Computed values

According to RPBE on r²SCAN geometries, Zn diffusing by the vacancy mechanism in tetragonal copper dialuminide (space group #140) (substitutional on the Al site, paired with an Al vacancy, chemical potentials limited by the elemental phases or spontaneous vacancy formation, competing compounds neglected) (remark: the same calculation in r2SCAN missed its lab check; diffusion in real samples may be far faster) has a diffusion activation energy at the equilibrium vacancy concentration under Cu-rich conditions of 1.56 eV and a diffusion activation energy at the equilibrium vacancy concentration under Al-rich conditions of 1.78 eV.
According to PBEsol on r²SCAN geometries, Ti migration by the vacancy mechanism in NiAl (space group Pm-3m) (on Ni's site, paired with a vacancy of Ni, rich limits set by the pure elements or spontaneous vacancies, ignoring other compounds) (remark: the same calculation in r2SCAN missed its lab check; an upper bound; diffusion in real samples may be far faster) has a diffusion activation energy at the equilibrium vacancy concentration under Ni-rich conditions of 3.65 eV and a diffusion activation energy at the equilibrium vacancy concentration under Al-rich conditions of 2.54 eV.
At the PBEsol on r²SCAN geometries level, Zn diffusing by the vacancy mechanism in tetragonal titanium trialuminide (space group #139) (substitutional on the Al site, paired with an Al vacancy, chemical potentials limited by the elemental phases or spontaneous vacancy formation, competing compounds neglected) (remark: the same calculation in r2SCAN missed its lab check; an upper bound; diffusion in real samples may be far faster) shows a diffusion activation energy at the equilibrium vacancy concentration under Ti-rich conditions of 2.84 eV and a diffusion activation energy at the equilibrium vacancy concentration under Al-rich conditions of 3.38 eV.
At the PBEsol on r²SCAN geometries level, Al diffusing by the vacancy mechanism in hexagonal ruthenium (space group #194) (substituting for Ru, as a complex with a vacant Ru site) (remark: the same calculation in r2SCAN missed its lab check on differences between solutes) shows a diffusion activation energy at the equilibrium vacancy concentration of 4.98 eV and an activation energy for diffusion with a frozen-in vacancy concentration of 1.94 eV.
According to optB86b-vdW on r²SCAN geometries, Ni migration by the vacancy mechanism in TiTaN2 (space group I41/amd) (an ordered alloy, on N's site, paired with a vacancy of N) (remark: the same calculation in r2SCAN missed its lab check; diffusion in real samples may be far faster) has an Ea for diffusion, equilibrium cv, vs. N2 of 4.75 eV.
According to RPBE on r²SCAN geometries, Ru diffusing by the vacancy mechanism in hexagonal molybdenum phosphide (space group #187) (substitutional on the P site, paired with a P vacancy, chemical potentials limited by the elemental phases or spontaneous vacancy formation, competing compounds neglected) (remark: the same calculation in r2SCAN missed its lab check; an upper bound; a lower path may be missing; diffusion in real samples may be far faster) has a diffusion activation energy at the equilibrium vacancy concentration under Mo-rich conditions of 2.51 eV and a diffusion activation energy at the equilibrium vacancy concentration under P-rich conditions of 3.77 eV.
According to PBEsol on r²SCAN geometries, Ag migration by the vacancy mechanism in ZrN (space group Fm-3m) (on N's site, paired with a vacancy of N, rich limits set by the pure elements or spontaneous vacancies, ignoring other compounds) (remark: the same calculation in r2SCAN missed its lab check; diffusion in real samples may be far faster) has a diffusion activation energy at the equilibrium vacancy concentration under Zr-rich conditions of 3.26 eV and a diffusion activation energy at the equilibrium vacancy concentration under N-rich conditions of 6.23 eV.
At the r2SCAN level, Li diffusing by the vacancy mechanism in cubic ruthenium aluminide (space group #221) (substitutional on the Al site, paired with an Al vacancy, chemical potentials limited by the elemental phases or spontaneous vacancy formation, competing compounds neglected) (remark: this method missed its lab check; a structure wasn't relaxed in its final electronic state; an upper bound; the vacancy wasn't relaxed in its final electronic state; diffusion in real samples may be far faster) shows a diffusion activation energy at the equilibrium vacancy concentration under Ru-rich conditions of 5.27 eV and a diffusion activation energy at the equilibrium vacancy concentration under Al-rich conditions of 6.69 eV.
According to r2SCAN, Au migration by the vacancy mechanism in WSi2 (space group I4/mmm) (on W's site, paired with a vacancy of W, rich limits set by the pure elements or spontaneous vacancies, ignoring other compounds) (remark: this method missed its lab check; may not be converged with the cell's size; an upper bound; diffusion in real samples may be far faster) has a diffusion activation energy at the equilibrium vacancy concentration under W-rich conditions of 9.73 eV and a diffusion activation energy at the equilibrium vacancy concentration under Si-rich conditions of 8.80 eV.
According to PBEsol on r²SCAN geometries, Cr diffusing by the vacancy mechanism in cubic scandium trialuminide (space group #221) (substitutional on the Al site, paired with an Al vacancy, chemical potentials limited by the elemental phases or spontaneous vacancy formation, competing compounds neglected) (remark: the same calculation in r2SCAN missed its lab check; diffusion in real samples may be far faster) has a diffusion activation energy at the equilibrium vacancy concentration under Al-rich conditions of 2.90 eV and a diffusion activation energy at the equilibrium vacancy concentration under Sc-rich conditions of 2.27 eV.
At the optB86b-vdW on r²SCAN geometries level, Pd diffusing by the vacancy mechanism in cubic titanium nitride (space group #225) (substitutional on the N site, paired with a N vacancy, chemical potentials limited by the elemental phases or spontaneous vacancy formation, competing compounds neglected) (remark: the same calculation in r2SCAN missed its lab check; diffusion in real samples may be far faster) shows a diffusion activation energy at the equilibrium vacancy concentration under Ti-rich conditions of 3.48 eV and a diffusion activation energy at the equilibrium vacancy concentration under N-rich conditions of 5.99 eV.
At the PBEsol on r²SCAN geometries level, Ag diffusing by the vacancy mechanism in cubic cobalt disilicide (space group #225) (substitutional on the Co site, paired with a Co vacancy, chemical potentials limited by the elemental phases or spontaneous vacancy formation, competing compounds neglected) (remark: the same calculation in r2SCAN missed its lab check; an upper bound; diffusion in real samples may be far faster) shows a diffusion activation energy at the equilibrium vacancy concentration under Co-rich conditions of 4.52 eV and a diffusion activation energy at the equilibrium vacancy concentration under Si-rich conditions of 2.78 eV.
At the optB86b-vdW on r²SCAN geometries level, Mg diffusing by the vacancy mechanism in orthorhombic titanium disilicide (space group #70) (Si-substitutional, in a pair with V_Si, axes chosen so that c > b > a, rich limits at Δμi = 0 or zero vacancy formation energy, whichever is reached first, without other compounds) (remark: the same calculation in r2SCAN missed its lab check; diffusion in real samples may be far faster) shows a diffusion activation energy at the equilibrium vacancy concentration under Ti-rich conditions of 2.31 eV and a diffusion activation energy at the equilibrium vacancy concentration under Si-rich conditions of 3.13 eV.
According to RPBE on r²SCAN geometries, Nb diffusing by the vacancy mechanism in cubic molybdenum (space group #229) (substituting for Mo, as a complex with a vacant Mo site) (remark: the same calculation in r2SCAN missed its lab check on differences between solutes) has a diffusion activation energy at the equilibrium vacancy concentration of 4.01 eV and an activation energy for diffusion with a frozen-in vacancy concentration of 1.22 eV.
At the RPBE on r²SCAN geometries level, Ta diffusing by the vacancy mechanism in tetragonal dititanium nitride (space group #136) (substitutional on the Ti site, paired with a Ti vacancy, chemical potentials limited by the elemental phases or spontaneous vacancy formation, competing compounds neglected) (remark: the same calculation in r2SCAN missed its lab check; diffusion in real samples may be far faster) shows a diffusion activation energy at the equilibrium vacancy concentration under Ti-rich conditions of 6.28 eV and a diffusion activation energy at the equilibrium vacancy concentration under N-rich conditions of 4.50 eV.
At the r2SCAN level, Co diffusing by the vacancy mechanism in orthorhombic nickel monosilicide (space group #62) (Si sublattice, paired with V_Si, lattice parameters b < a < c, rich limits at the elemental references or the onset of spontaneous vacancy formation, other compounds not considered) (remark: this method missed its lab check; an upper bound; diffusion in real samples may be far faster) shows a diffusion activation energy at the equilibrium vacancy concentration under Ni-rich conditions of 1.86 eV and a diffusion activation energy at the equilibrium vacancy concentration under Si-rich conditions of 2.80 eV.